{"compound": "Pd3AuTl2Se", "space_group": "I4/mmm", "method": "DFT (r2SCAN)", "phonon-limited resistivity at 300 K along the best direction [μΩ cm]": 57.65}
{"compound": "Pr2Ru3Rh3B4", "space_group": "P6/mmm", "method": "r2SCAN+rVV10", "spin polarisation of the current, negative for the minority spin [%]": 0.0, "root-mean-square Fermi velocity [10⁵ m/s]": 3.88, "lowest plasma frequency of any direction [eV]": 2.40, "resistivity times mean free path [10⁻¹⁶ Ω m²]": 16.7, "resistivity times mean free path, along the best axis [10⁻¹⁶ Ω m²]": 8.4, "resistivity times mean free path, along the worst axis [10⁻¹⁶ Ω m²]": 33.2}